Computed values

[HSE06+D3] HfS3 (P21/m), +4.5% uniaxial strain along [010]: distance from Hf to its farthest first-shell neighbor = 2.685 Å, mean lateral strain ε_lat = -1.077 %